DFT results

| Compound | Case | Theory | Remark | Result |
|---|---|---|---|---|
| interstitial H in amorphous In-Zn oxide (In:Zn = 2:1) | charge -1, with H bonded to Zn at 1.62 Å, Zn at 1.67 Å, and 2.72 Å from the nearest O | r²SCAN | a learned potential made the glass; this method's wavenumbers just missed their lab check | highest harmonic vibrational frequency of H 1567 cm⁻¹; net Bader charge of H -0.40 e |
| native copper oxide modeled as Cu2O(100) with 5.6 bridging OH nm⁻² | reaction [C6H6N]* + MoCl5 → Cl* + [C6H6N]MoCl4 at a full inhibitor layer of aniline (bound by aniline + OH* → C6H6N* + H2O; 4.2 per nm²), A = 1.43 nm², P = 10 Pa | transition-state theory on rev-vdW-DF2//r²SCAN+rVV10 | not checked against measurements; a surface atom is drawn up, over an unknown barrier; from a constrained structure, not a true saddle; in the adsorbed product the ligand only bridges to the surface; its electronic state is in doubt; other bonds change too; the adsorbed precursor is ionized, so this holds only at about one per cell; with estimated vibrations | log10(r_net / s⁻¹) per site at 250 °C, competing reactions neglected -15.4; log10(r_net / s⁻¹) per site at 400 °C, competing reactions neglected -12.0; log10(r_net / s⁻¹) per site at 550 °C, competing reactions neglected -9.7 |